## bare, unpassivated (-111) surface of the monoclinic polymorph of ZrO<sub>2</sub>, surface Zr atom (bonded to 6 O, and to Cl of the adsorbate; 0.8 Å below the adsorbate-free surface's top heavy atom; one of 2 alike) beside reacted SiMe3Cl (split into C3H9Si (on O) and Cl (on Zr)), θ = 0.75 nm⁻²
HSE06 ΔSCF on r²SCAN+rVV10 geometries results
remark: its lab check passed, but had no case like this; other products may be lower; less sure for a transition metal in a compound
core-level Zr 3d5/2 binding-energy shift (relative to the substrate's own line): -0.05 eV